Simulation summary

Task: estimate the PBEsol ΔSCF on r2SCAN geometries result for Ga on the Zn site (Ga_Zn) in monoclinic indium gallium zinc oxide (InGaZnO₄) in P2/m (Ga and Zn ordered in rows, charge +1, atom: Zn with 5 O at 1.95 to 2.42 Å, 3.3 Å from the defect) (remark: such values missed their lab check, which had only other elements).
Answer: core-level Zn 2p binding-energy shift (relative to the perfect crystal) 0.43 eV